A neutral sulfur-site vacancy (V_S) (next to 2 Mo and 1 Ta) in MoTa2ZrS8 [No. 25] (24-atom cell) was studied in rVV10, where its electronic DOS in a window of about ±0.4 eV centered on the Fermi energy equals 0.451 states/eV per atom, its spin polarization near E_F equals 7.43 %, its total spin moment m_s of the cell equals 2.093 μ_B and its largest single-site spin moment (m_max) equals 0.337 μ_B.
A neutral platinum-site vacancy (V_Pt) in Zn3NiPt2La3 [No. 189] (27-atom cell) was studied in HSE06, where its electronic DOS in a window of about ±0.4 eV centered on the Fermi energy equals 0.577 states/eV per atom.
Within LDA, a neutral titanium-site vacancy (V_Ti) (7-fold site) in NiTi4Zr3Si8 [No. 6] (32-atom cell) is found to have an electronic DOS in a window of about ±0.4 eV centered on the Fermi energy of 0.545 states/eV per atom.
Magnesium-site gold (Au_Mg) (next to 2 Ga, 8 Mg and 2 Zn) in GaZnMg6 [No. 69] (1 in 24) was studied in PBEsol (remark: doubtful: it relaxed to a cell whose proportions differ from the given one's by over 8%), where its electronic DOS in a window of about ±0.4 eV centered on the Fermi energy equals 0.394 states/eV per atom.
Within HSEsol, a neutral Ba-on-Mg antisite in BaMg2InGa [I4mm] (25-atom cell) is found to have an electronic DOS in a window of about ±0.4 eV centered on the Fermi energy of 0.427 states/eV per atom.
Within r²SCAN, antimony-site tin (Sn_Sb) in Mo5Sb4 [No. 87] (1 in 12) is found to have an electronic DOS in a window of about ±0.4 eV centered on the Fermi energy of 0.558 states/eV per atom.
Within PBEsol, a neutral germanium-site vacancy (V_Ge) (8-fold site) in Mg4SrGe3 [No. 123] (32-atom cell) is found to have an electronic DOS in a window of about ±0.4 eV centered on the Fermi energy of 0.279 states/eV per atom.
A neutral F vacancy (site 3 of 3) in PdF5 [C2/c] (36-atom cell) was studied in HISS, where its electronic DOS in a window of about ±0.4 eV centered on the Fermi energy equals 0.382 states/eV per atom.
Within PBEsol, zinc-site gallium (Ga_Zn) in ZnIr3W2 [No. 123] (1 in 4) is found to have an electronic DOS in a window of about ±0.4 eV centered on the Fermi energy of 0.433 states/eV per atom.
Within r²SCAN, titanium-site zinc (Zn_Ti) in AgTi2 [No. 139] (1 in 18) is found to have an electronic DOS in a window of about ±0.4 eV centered on the Fermi energy of 0.678 states/eV per atom.
Within PBEsol, Sb substituting for Pd (site 2 of 2) in D024 TiPd3 [P63/mmc] (1 in 36) is found to have an electronic DOS in a window of about ±0.4 eV centered on the Fermi energy of 0.708 states/eV per atom.
Within PBEsol, a neutral strontium-site vacancy (V_Sr) in ZnAu4Sr2Si3 [No. 115] (30-atom cell) is found to have an electronic DOS in a window of about ±0.4 eV centered on the Fermi energy of 0.396 states/eV per atom.
Strontium-site potassium (K_Sr) in InAu4Sr [No. 216] (25% K) was studied in PBEsol, where its electronic DOS in a window of about ±0.4 eV centered on the Fermi energy equals 0.500 states/eV per atom.
Within WC, InZn6Sr2 [No. 164] is found to have an electronic DOS in a window of about ±0.4 eV centered on the Fermi energy of 0.454 states/eV per atom.
Nitrogen-site carbon (C_N) (site 1 of 7) in Ti4Hf3N7 [No. 107] (14.3% C) was studied in r2SCAN+SOC, where its electronic DOS in a window of about ±0.4 eV centered on the Fermi energy equals 0.334 states/eV per atom.
Indium-site magnesium (Mg_In) (site 3 of 3) in GaIn4Ag3Ba2 [No. 21] (1 in 12) was studied in PBEsol, where its electronic DOS in a window of about ±0.4 eV centered on the Fermi energy equals 0.541 states/eV per atom.
Within r2SCAN+SOC, tantalum-site niobium (Nb_Ta) in D022 tantalum trialuminide (1 in 9) is found to have an electronic DOS in a window of about ±0.4 eV centered on the Fermi energy of 0.155 states/eV per atom.
Within r²SCAN, neutral interstitial carbon (C_i) in Cu5PtCo2 [No. 65] (32-atom cell) is found to have an electronic DOS in a window of about ±0.4 eV centered on the Fermi energy of 0.479 states/eV per atom, a spin polarization near E_F of -38.60 %, a total spin moment m_s of the cell of 13.99 μ_B and a largest single-site spin moment (m_max) of 1.950 μ_B.
Within PBEsol, Y8C4Bi [No. 12] is found to have an electronic DOS in a window of about ±0.4 eV centered on the Fermi energy of 0.732 states/eV per atom, a modulus of rigidity (Hill average) of 31.28 GPa, a Hill-averaged Young's modulus of 81.92 GPa, an isotropic Poisson ratio (VRH) of 0.310, an aggregate compressional wave velocity V_P of 4.426 km/s and a transverse wave speed c_T in a polycrystalline solid of 2.324 km/s.
Within PBEsol, W substituting for Sc (12-fold site) in Sc4PdIn3 [P4/mmm] (25% W) is found to have an electronic DOS in a window of about ±0.4 eV centered on the Fermi energy of 0.997 states/eV per atom.
B2 PdCu [Pm-3m] was studied in LDA (remark: doubtful: the average over energy may be far from the value at the Fermi level itself, and can even change the other way), where its electronic DOS in a window of about ±0.4 eV centered on the Fermi energy equals 1.173 states/eV per atom.
Within HSE06, a neutral Ir vacancy in LaIr3Zn2 [P6/mmm] (36-atom cell) is found to have an electronic DOS in a window of about ±0.4 eV centered on the Fermi energy of 0.460 states/eV per atom.
A neutral zinc-site vacancy (V_Zn) in Sn2Zn2Ba3 [No. 12] (28-atom cell) was studied in PBEsol, where its electronic DOS in a window of about ±0.4 eV centered on the Fermi energy equals 0.677 states/eV per atom.
In2Ni [No. 225] was studied in r²SCAN (remark: doubtful), where its electronic DOS in a window of about ±0.4 eV centered on the Fermi energy equals 0.397 states/eV per atom.
Within WC, gallium-site mercury (Hg_Ga) (next to 3 Pd, 2 Pt and 6 Ti) in Ga2PdPtTi2 [No. 187] (25% Hg) is found to have an electronic DOS in a window of about ±0.4 eV centered on the Fermi energy of 0.646 states/eV per atom.
Within mBEEF, a neutral molybdenum-site vacancy (V_Mo) (site 1 of 5) in Mo11W [No. 71] (24-atom cell) is found to have an electronic DOS in a window of about ±0.4 eV centered on the Fermi energy of 0.662 states/eV per atom.
Within PBEsol, Mn6BGe2 [No. 157] is found to have an electronic DOS in a window of about ±0.4 eV centered on the Fermi energy of 0.886 states/eV per atom, a spin polarization near E_F of 45.10 % and a largest single-site spin moment (m_max) of 2.398 μ_B.
Within LDA, Pt7CaBa2B2 [No. 12] is found to have an electronic DOS in a window of about ±0.4 eV centered on the Fermi energy of 0.245 states/eV per atom.
Within rev-vdW-DF2, a neutral palladium-site vacancy (V_Pd) in Sn2PdPt3La2 [No. 156] (32-atom cell) is found to have an electronic DOS in a window of about ±0.4 eV centered on the Fermi energy of 0.621 states/eV per atom.
Titanium-site indium (In_Ti) in epsilon-dititanium nitride (1 in 16) was studied in r²SCAN, where its electronic DOS in a window of about ±0.4 eV centered on the Fermi energy equals 0.512 states/eV per atom.
Titanium-site zinc (Zn_Ti) in titanium disilicide [No. 153] (1 in 9) was studied in PBEsol (remark: doubtful: the average over energy may be far from the value at the Fermi level itself, and can even change the other way), where its electronic DOS in a window of about ±0.4 eV centered on the Fermi energy equals 0.395 states/eV per atom.
In6Ti5 [No. 71] was studied in WC, where its electronic DOS in a window of about ±0.4 eV centered on the Fermi energy equals 0.901 states/eV per atom.